Ti3TaSi4 (Pm) | GGA-PBEsol | Debye temperature from elastic wave velocities: 560.1 K
V2Se5 (C2/c) | PET-OMat-S (machine-learned potential) | Debye temperature from elastic wave velocities: 250.7 K
In4NP2Sb (P-4m2) | GGA-PBEsol | Debye temperature from elastic wave velocities: 246.3 K
CsMgRbF4 (I4mm) | GGA-PBEsol | Debye temperature from elastic wave velocities: 260.0 K
Ti2Na2RbCsO6 (Amm2) | GGA-PBEsol | Debye temperature from elastic wave velocities: 314.1 K
Zn2SrP (I-4m2) | GGA-PBEsol | Debye temperature from elastic wave velocities: 265.4 K
AlCdAsS (R3m) | GGA-PBEsol | Debye temperature from elastic wave velocities: 295.1 K
MgCd4Te5 (R3m) | GGA-PBEsol | Debye temperature from elastic wave velocities: 163.4 K
ZnPtMg2 (P4/mmm) | GGA-PBEsol | Debye temperature from elastic wave velocities: 269.3 K
CdLi2SiSe2Te2 (Fmm2) | GGA-PBEsol | Debye temperature from elastic wave velocities: 186.0 K
Ti4CN3 (Pmmm) | GGA-PBEsol | Debye temperature from elastic wave velocities: 965.2 K
SnAl2ZnAs4 (I-42m) | GGA-PBEsol | Debye temperature from elastic wave velocities: 318.5 K